Computed values

| compound | space group | case | theory | remark | result | experiment |
|---|---|---|---|---|---|---|
| Ag2HgGeTeS3 | Cm | - | DFT (r2SCAN) | - | calculated band gap 0.21 eV | - |
| LiCu7P8N16 | I-4 | (114) surface | DFT (r2SCAN) | may be polar | surface energy 1.74 J/m² | - |
| UOs2 | P6_3/mmc | - | DFT (r2SCAN) | - | shear modulus 29 GPa; Young's modulus 83 GPa | - |
| tetragonal lanthanum vanadate | - | - | r2SCAN+rVV10 | - | electron effective mass 1.28 electron masses | - |
| fcc platinum | - | spin-restricted | r2SCAN+rVV10 | - | formation energy 0.00 eV per atom | - |
| monocalcium aluminate-II | - | - | DFT (r2SCAN) | - | hole self-trapping energy 1.367 eV; depth of the self-trapped hole's level 3.14 eV | - |
| Nb3Rh7 | Cmmm | - | r2SCAN+rVV10 | - | formation energy -0.56 eV per atom | - |
| Cu2InSe2S | C2/m | (201) face | DFT (r2SCAN) | - | surface energy 0.31 J/m² | - |
| L12 NbRh3 | - | - | DFT (r2SCAN) | - | shear modulus 159 GPa; Young's modulus 400 GPa | - |
| PrAsTe | Pnma | - | DFT (r2SCAN) | 4f moments left out | magnetic moment 0.00 μB per atom | - |
| DyFeBr | R-3m | - | DFT (r2SCAN) | 4f moments left out; the magnetic order is undecided | magnetic moment 0.39 μB per atom | - |
| LiMgSb | F-43m | - | DFT (r2SCAN) | - | calculated band gap 0.00 eV | - |
| Ba3NiO4 | R-3c | - | hybrid DFT (HSE06) | - | volume 18.4 Å³ per atom | - |
| MgTiN2 | I-42d | - | hybrid DFT (HSE06) | - | calculated band gap 3.31 eV | - |
| YIr2In7 | I4/mmm | (103) surface | r2SCAN+rVV10 | - | work function 3.80 eV | - |
| SrAuSb | P6_3/mmc | - | r2SCAN+rVV10 | - | density 8.13 g/cm³; cohesive energy 3.85 eV/atom; states at Fermi level 0.028 per eV per atom | - |
| Al5Sb3Te3 | Pmm2 | (100) face | DFT (r2SCAN) | - | surface energy 0.51 J/m² | - |
| PbFeV5O11 | Cmc21 | - | r2SCAN+U | - | formation energy -2.27 eV per atom | - |
| Ca8La8Co7CrNb8O48 | P1 | - | r2SCAN+U | - | volume 12.4 Å³ per atom | - |
| Zr3GaN | Cmcm | (130) face | DFT (r2SCAN) | - | work function 3.77 eV | - |
| CaZrSb | P4/nmm | - | DFT (r2SCAN) | - | formation energy -0.92 eV per atom | - |
| Ti6Ga2C | P4/mmm | (001) face | DFT (r2SCAN) | - | surface energy 1.89 J/m² | - |
| CsYCdTe3 | Cmcm | - | DFT (r2SCAN) | - | calculated band gap 1.96 eV | - |
| Ti5NbC4 | C2/m | point defect He_{i} | DFT (r2SCAN) | - | binding energy of one added He atom -2.43 eV; volume that one added He atom takes up 4.7 Å³; change of the cell's net moment with one He atom added -1.64 μB | - |
| Fe11Ti5O24 | P1 | - | DFT (r2SCAN) | the magnetic order is undecided | largest atomic moment 3.72 μB; magnetisation 0.34 T; lead of parallel spins over the best other order -106 meV per magnetic atom | - |
| NiAs-type nickel(II) sulfide | - | point defect Cu_{i} | DFT (r2SCAN) | - | volume that one added Cu atom takes up 9.6 Å³; change of the cell's net moment with one Cu atom added 0.38 μB | - |
| BaCdHf7O16 | R3 | - | r2SCAN0 | - | calculated band gap 5.96 eV | - |
| Ir4Zn3Si | Im-3m | - | r2SCAN, from the Fermi surface | - | mean plasma frequency 6.02 eV | - |
| K3B5PO11(OH)2 | P2/c | - | DFT (r2SCAN) | - | density 2.31 g/cm³; energy above competing phases 31 meV/atom; cohesive energy 5.56 eV/atom; states at Fermi level 0.04 per eV per atom | - |
| Ag3SeF2 | Immm | (010) face | the study of adsorption in HSE06 (starting from r2SCAN+rVV10's structures) | - | adsorption energy of CO by HSE06 -0.23 eV | - |
| rock salt potassium chloride | - | (100) face | DFT (r2SCAN) | - | surface energy 0.15 J/m² | surface energy = 0.11 J/m² ((100) face, 298 K) |
| Ba2CuZn | P6_3/mmc | (0001) face | RPBE | - | adsorption energy of H by RPBE -0.35 eV | - |